crystal  symmetry  case  method  remark  result
BN  P6_3mc, hexagonal  wurtzite phase, under pure shear stress on the (0001) plane in the [2-1-10] direction  r²SCAN  -  change in volume when sheared to 21% strain 0.9 %; change in volume when sheared to 24.5% strain 1.2 %; change in volume when sheared to 28% strain 1.8 %; change in volume when sheared to 28.4% strain 1.9 %
Ni3Si  Pm-3m  L12 structure, in tension along [100], other stresses relaxed  r²SCAN  run without spin, though a magnetic state lies lower at the highest stress; past the first instability in r2SCAN  volume change at 35% tensile strain 20.2 %
Mo3Al  Pm-3n, cubic  Cr3Si structure, under uniaxial tensile stress along [100]  r²SCAN  past the first instability in r2SCAN  volume change at 20% tensile strain 12.4 %; volume change at 22.5% tensile strain 14.0 %; volume change at 25% tensile strain 15.5 %; volume change at 27.5% tensile strain 17.2 %; volume change at 30% tensile strain 18.8 %; volume change at 32.5% tensile strain 20.4 %
W  Pm-3n  A15 structure, in shear on (001) along [110], other stresses relaxed  r²SCAN  the structure may change to another form before the highest stress; past the first instability in r2SCAN  change in volume when sheared to 29.8% strain 2.1 %; change in volume when sheared to 31.5% strain 2.4 %; change in volume when sheared to 35% strain 2.9 %; change in volume when sheared to 38.5% strain 3.6 %; change in volume when sheared to 42% strain 4.3 %; change in volume when sheared to 43.8% strain 4.6 %
Nb  Im-3m, cubic  fully relaxed (110)[001] shear deformation  r²SCAN  -  change in volume when sheared to 1.4% strain 0.0 %; change in volume when sheared to 2.4% strain 0.0 %
IrSi  Pnma, orthorhombic  MnP prototype, b < a < c setting, [010] tensile loading, other stresses relaxed to zero  r²SCAN  -  volume change at 1% tensile strain 0.3 %; volume change at 2.5% tensile strain 0.8 %; volume change at 5% tensile strain 1.4 %; volume change at 7.5% tensile strain 2.2 %; volume change at 10% tensile strain 2.8 %; volume change at 12.5% tensile strain 3.5 %
Ru  Fm-3m, cubic  fully relaxed (111)[1-10] shear deformation  r²SCAN  -  change in volume when sheared to 1.4% strain 0.0 %; change in volume when sheared to 3.5% strain 0.0 %; change in volume when sheared to 7% strain 0.2 %
AlAs  F-43m, cubic  compression ∥ [100], all other σij = 0  r²SCAN  -  (V − V0)/V0 at 12% strain in compression -4.0 %; (V − V0)/V0 at 14% strain in compression -4.7 %; (V − V0)/V0 at 16% strain in compression -5.4 %; (V − V0)/V0 at 18% strain in compression -6.2 %; (V − V0)/V0 at 20% strain in compression -7.1 %; (V − V0)/V0 at 22% strain in compression -8.0 %
WS2  P6_3/mmc, hexagonal  2H polytype, pure shear stress on the (10-10) plane in the [-12-10] direction  r2SCAN+rVV10  -  change in volume when sheared to 1.4% strain 0.0 %; change in volume when sheared to 3.5% strain 0.1 %; change in volume when sheared to 7% strain 0.3 %; change in volume when sheared to 10.5% strain 0.5 %
InP  F-43m  ordered alloy with Ge on 1 of 8 In sites, neutral In7GeP8 cell of symmetry F-43m, in shear on (111) along [11-2], other stresses relaxed  r²SCAN  -  change in volume when sheared to 42% strain -7.9 %
InN  P6_3mc, hexagonal  wurtzite phase, under pure shear stress on the (10-10) plane in the [-12-10] direction  r²SCAN  -  change in volume when sheared to 1.4% strain 0.0 %; change in volume when sheared to 3.5% strain -0.1 %; change in volume when sheared to 7% strain -0.2 %; change in volume when sheared to 10.5% strain -0.5 %; change in volume when sheared to 14% strain -1.0 %; change in volume when sheared to 17.5% strain -1.5 %
AlP  F-43m  in shear on (111) along [-1-12], other stresses relaxed  r²SCAN  -  change in volume when sheared to 21% strain -1.0 %; change in volume when sheared to 24.5% strain -1.3 %
Cu  Fm-3m  ordered alloy with Al on 1 of 16 Cu sites, neutral Cu15Al cell of symmetry Im-3m, in tension along [110], other stresses relaxed  r²SCAN  -  volume change at 1% tensile strain 0.3 %; volume change at 2.5% tensile strain 0.7 %; volume change at 5% tensile strain 1.2 %; volume change at 6.2% tensile strain 1.3 %; volume change at 6.9% tensile strain 1.4 %; volume change at 7.5% tensile strain 1.4 %
BAs  F-43m, cubic  (111) biaxial tension, equal in-plane strains, zero out-of-plane normal stress  r²SCAN  -  dilatation (V − V0)/V0 at ε_biaxial = 12% 23.0 %; dilatation (V − V0)/V0 at ε_biaxial = 14% 27.1 %; dilatation (V − V0)/V0 at ε_biaxial = 16% 31.3 %; dilatation (V − V0)/V0 at ε_biaxial = 18% 35.5 %; dilatation (V − V0)/V0 at ε_biaxial = 20% 39.7 %; dilatation (V − V0)/V0 at ε_biaxial = 22% 43.9 %
InAs  F-43m, cubic  tensile loading in the [221] direction, uniaxial stress state  r²SCAN  -  volume change at 1% tensile strain 0.5 %; volume change at 2.5% tensile strain 1.2 %; volume change at 5% tensile strain 2.4 %; volume change at 7.5% tensile strain 3.7 %; volume change at 10% tensile strain 4.8 %; volume change at 12.5% tensile strain 5.9 %
Ni3Sn4  C2/m, monoclinic  Ni3Sn4-type structure, b < c < a setting, β = 105°, uniaxial tension along [001], all other stress components relaxed  r²SCAN  -  volume change at 1% tensile strain 0.4 %; volume change at 2.5% tensile strain 0.9 %; volume change at 5% tensile strain 1.8 %; volume change at 7.5% tensile strain 2.7 %; volume change at 8.8% tensile strain 3.1 %; volume change at 10% tensile strain 3.4 %
FeAl  Pm-3m, cubic  tensile loading in the [111] direction, uniaxial stress state  r²SCAN  a lower, probably false magnetic state was set aside; run without spin, though a magnetic state lies lower at the highest stress  volume change at 15% tensile strain 8.7 %
BaF2  Fm-3m, cubic  fluorite, sheared on the (111) plane in the [11-2] direction, all other stresses relaxed to zero  r²SCAN  past the first instability in r2SCAN  change in volume when sheared to 28% strain 0.1 %; change in volume when sheared to 31.5% strain 0.6 %; change in volume when sheared to 35% strain 1.4 %
NbAl3  I4/mmm, tetragonal  D022 lattice held at a constant hydrostatic pressure of 4 GPa and strained in tension along [100], other stresses relaxed, stress and strain counted from the state at pressure  r²SCAN  past the first instability in r2SCAN  volume change at 15% tensile strain 8.3 %; volume change at 16.2% tensile strain 8.6 %; volume change at 17.5% tensile strain 7.0 %
ZrC  Fm-3m, cubic  fully relaxed (111)[11-2] shear deformation  r²SCAN  past the first instability in r2SCAN  change in volume when sheared to 17.5% strain 2.6 %; change in volume when sheared to 21% strain 3.8 %; change in volume when sheared to 24.5% strain 5.1 %; change in volume when sheared to 28% strain 6.6 %; change in volume when sheared to 31.5% strain 8.1 %; change in volume when sheared to 35% strain 9.9 %
TiO2  P42/mnm  rutile-type structure, in tension along [100], other stresses relaxed  r²SCAN  -  volume change at 1% tensile strain 0.2 %
RuSi  Pm-3m, cubic  fully relaxed (110)[1-10] shear deformation  r²SCAN  past the first instability in r2SCAN  change in volume when sheared to 14% strain 1.1 %; change in volume when sheared to 15.9% strain 1.3 %; change in volume when sheared to 17.5% strain 1.6 %; change in volume when sheared to 19.2% strain 1.8 %; change in volume when sheared to 21% strain 2.1 %
ZrN  Fm-3m, cubic  compression ∥ [111], all other σij = 0  r²SCAN  -  (V − V0)/V0 at 0.8% strain in compression -0.3 %; (V − V0)/V0 at 2% strain in compression -0.8 %; (V − V0)/V0 at 4% strain in compression -1.6 %; (V − V0)/V0 at 6% strain in compression -2.5 %; (V − V0)/V0 at 8% strain in compression -3.4 %; (V − V0)/V0 at 10% strain in compression -4.2 %
Ni2Si  Pnma, orthorhombic  Co2Si-type, b < a < c, (010)[100] shear, all other stress components relaxed  r²SCAN  -  change in volume when sheared to 13.1% strain 0.5 %; change in volume when sheared to 14% strain 0.5 %; change in volume when sheared to 15.8% strain 0.7 %; change in volume when sheared to 17.5% strain 0.8 %
Co  P6_3/mmc, hexagonal  uniaxial tension along [0001] superimposed on a constant hydrostatic tensile stress of 2 GPa, other stress components relaxed, stress and strain relative to the hydrostatic state  GGA-PBEsol  -  volume change at 1% tensile strain 0.6 %; volume change at 2.5% tensile strain 1.5 %; volume change at 5% tensile strain 3.1 %; volume change at 7.5% tensile strain 4.8 %; volume change at 10% tensile strain 6.5 %
HfSi2  Cmcm, orthorhombic  C49 phase (c < a < b setting), (010)[100] shear, remaining stress components relaxed to zero  r²SCAN  -  change in volume when sheared to 1.4% strain 0.0 %; change in volume when sheared to 3.5% strain 0.2 %; change in volume when sheared to 7% strain 0.6 %; change in volume when sheared to 10.5% strain 1.4 %; change in volume when sheared to 14% strain 2.5 %; change in volume when sheared to 17.5% strain 3.7 %
Ti2AlC  P6_3/mmc, hexagonal  MAX phase, shear on the (0001) plane in the [1-100] direction, all other stress components relaxed  r²SCAN  -  change in volume when sheared to 12.2% strain 1.1 %; change in volume when sheared to 12.7% strain 1.1 %; change in volume when sheared to 13.1% strain 1.1 %; change in volume when sheared to 14% strain 1.2 %
AlN  F-43m, cubic  fully relaxed (111)[1-10] shear deformation  r²SCAN  -  change in volume when sheared to 21% strain -2.1 %; change in volume when sheared to 24.5% strain -2.9 %; change in volume when sheared to 28% strain -3.9 %; change in volume when sheared to 30.2% strain -4.7 %; change in volume when sheared to 31.5% strain -5.1 %; change in volume when sheared to 33.2% strain -5.8 %
PdSi  Pnma, orthorhombic  MnP prototype, b < a < c setting, [100] tensile loading, other stresses relaxed to zero  r²SCAN  past the first instability in r2SCAN  volume change at 15% tensile strain 2.4 %; volume change at 17.5% tensile strain 2.6 %; volume change at 20% tensile strain 2.8 %
MoS2  P63/mmc  2H polytype, in tension along [10-10], other stresses relaxed  r2SCAN+rVV10  -  volume change at 15% tensile strain 8.8 %; volume change at 17.5% tensile strain 10.4 %; volume change at 20% tensile strain 11.8 %; volume change at 22.5% tensile strain 13.2 %; volume change at 25% tensile strain 14.9 %; volume change at 27.5% tensile strain 16.5 %
VC  Fm-3m, cubic  tensile loading in the [100] direction, uniaxial stress state  r²SCAN  -  volume change at 1% tensile strain 0.6 %; volume change at 2.5% tensile strain 1.6 %
CaO  Fm-3m, cubic  tensile loading in the [111] direction, uniaxial stress state  r²SCAN  -  volume change at 1% tensile strain 0.6 %; volume change at 2.5% tensile strain 1.4 %; volume change at 5% tensile strain 3.0 %; volume change at 7.5% tensile strain 4.7 %; volume change at 10% tensile strain 6.6 %; volume change at 12.5% tensile strain 8.7 %